First-principles data

InAlO3 (R32), +1% biaxial strain in the (0001) plane, other dimensions held / revPBE+D3(BJ) / electron effective mass: 0.25 m_e